DFT results

compound  space group  system  functional  strain energy [meV atom⁻¹]  uniaxial stress (+ tensile, − compressive) [GPa]
Sr2TaO4  No. 139  +1.5% uniaxial strain parallel to [100]  PET-MAD-S 1.6 (machine-learned potential)  2.286  3.343